Computed values

Crystal; Space group; Method; Result
Pb2CdO3; P-3; r²SCAN+rVV10; net magnetization 0.0 Bohr magnetons per atom
Tm5Pd2Tl; I4/mcm; DFT (r2SCAN); "mass density 10.68 g/cc; formation energy ΔEcp relative to the most competing phases 7 meV per atom; D(EF) 0.97 per eV per atom"
In2Ge3Te3O18; P321; DFT (r2SCAN); volume per atom 12 Å^3/atom
CsRbPtGe; P3m1; r²SCAN+rVV10; calculated band gap Eg 0.0 eV
Si: silicon with 1 B added and 2 Si removed, structure 0d16e6; -; PBEsol; energy relative to the initial configuration -2.80 eV
CeRh2In; Fm-3m; DFT-PBE; net magnetization 0.1 Bohr magnetons per atom
CaTiB2O6; C2/c; DFT (r2SCAN); ΔEf -3.0 eV/atom
ZrPd2Au; I4/mmm; DFT-PBE; volume per atom 17 Å^3/atom